Calculated properties

With RPBE, we obtain for the (10-10) surface of NbReSi (P-62m) (11.9 Å film) a density of states within about 0.2 eV of the Fermi level of 0.519 states/eV per atom.
Calculations on a neutral P vacancy in In3P2As (P-3m1) (24-atom cell, from the pure elements) with PBEsol (remark: doubtful) yield a formation energy of 0.31 eV.
With TPSS, we obtain for a (11-20)-oriented AlGaIn2N4 surface (P3m1) (d_slab = 6.7 Å) an ionization potential of 5.40 eV.
Calculations on a (001)-oriented NbNiO4 surface (P2/c) (d_slab = 5.0 Å) with r2SCAN yield a surface energy of 1.12 J/m2.
With r2SCAN, we obtain for the Pb(Al) defect in strontium lanthanum aluminate (I4mm) (on 1 of 5 sublattice sites) a net spin moment of the cell of 1 μB and a largest spin moment on one atom of 0.271 μB.
With PBE, we obtain for a (001)-oriented orthorhombic bismuth selenide surface (d_slab = 5.7 Å) an electron affinity of 4.44 eV.
With HSE06@PBE, we obtain for tetragonal SiS2 (I-42d) a calculated smallest direct gap of 4.410 eV.
Calculations on Ba substituting for La in LaIr2 (Fd-3m) (1 in 8) with PBEsol yield a lattice constant a of 7.664 Å, a mean distance from the doped site to its 16 nearest neighbours of 3.250 Å and a change in volume per atom of 0.925 %.
With HSE06@PBE, we obtain for the (11-20) surface of ZrSiC2 (P63mc) (6.7 Å film) a calculated smallest direct gap of 1.692 eV.
Calculations on InAlAsSb (R3m) with LDA yield a density of states within about 0.2 eV of the Fermi level of 0.442 states/eV per atom.
Calculations on a freestanding sheet of stannous sulfate (Pnma) (2L) with LDA yield a cleavage energy of 1.10 J/m2.
Calculations on a (100) thin film of NiPt2Te3 (roughly 8 angstroms thick, using the ordered phase's crystallographic axes, outermost tellurium atoms replaced by sulfur) with PBEsol yield a mean distance to the nearest neighbour of 2.430 Å, a height between the outermost atoms of 5.498 Å and a distance from a replaced site to the nearest atom of the rest of the film of 2.295 Å.